ordered CuIn0.5Al0.5SeS [C2]; r2SCAN + spin-orbit coupling (remark: The undoped crystal's own electrons and holes change the coefficient by 10 μV/K or more up to 10¹⁸ per cm³ at 900 K, and the second set's often at heavier doping and lower temperature too. Those values hang on the gap, and on giving electrons and holes the same relaxation time. r2SCAN usually makes a gap too narrow. HSE06 gives these bands a gap of 1.71 eV); undoped conductivity over relaxation time (best conducting, 600 K) 0.0010 ×10¹⁸ per Ω m s; undoped conductivity over relaxation time (best conducting, 900 K) 0.038 ×10¹⁸ per Ω m s; undoped conductivity over relaxation time (second, 600 K) 0.00094 ×10¹⁸ per Ω m s; undoped conductivity over relaxation time (second, 900 K) 0.035 ×10¹⁸ per Ω m s; undoped conductivity over relaxation time (third, 600 K) 0.00089 ×10¹⁸ per Ω m s; undoped conductivity over relaxation time (third, 900 K) 0.033 ×10¹⁸ per Ω m s
SeS (selenium monosulfide) [P1], free carriers (electrons); r2SCAN + spin-orbit coupling; Seebeck coefficient at 600 K (doping 1e+18 per cm³) -674 μV/K; Seebeck coefficient at 600 K (doping 1e+19 per cm³) -476 μV/K; Seebeck coefficient at 600 K (doping 1e+20 per cm³) -284 μV/K; Seebeck coefficient at 600 K (doping 1e+21 per cm³) -130 μV/K
YNiGe2 [Cmcm]; DFT-r2SCAN; vibrational free energy (50 K) 30 meV/atom; vibrational free energy (100 K) 27 meV/atom; vibrational free energy (200 K) 8 meV/atom; vibrational free energy (298 K) -22 meV/atom; vibrational free energy (600 K) -157 meV/atom; vibrational free energy (1000 K) -394 meV/atom
Hf2ZrN4 [Cmcm]; DFT-r2SCAN; mean on site force constant (Hf) 305 N/m; mean on site force constant (Zr) 252 N/m; mean on site force constant (N) 227 N/m
Sr3AgSbO6 [R-3c], free carriers (electrons); r2SCAN + spin-orbit coupling; Seebeck coefficient at 300 K (doping 1e+18 per cm³) -372 μV/K; Seebeck coefficient at 300 K (doping 1e+19 per cm³) -184 μV/K; Seebeck coefficient at 300 K (doping 1e+20 per cm³) -55 μV/K
BiInGeO5 [C2/c]; DFT-r2SCAN; volume 13.5 Å³/atom
perovskite YRuO3; PBEsol+U; highest polar longitudinal frequency 676 cm-1
Pb3Zr2TiO9 [P3m1]; DFT-r2SCAN; mean longitudinal polar phonon 59 meV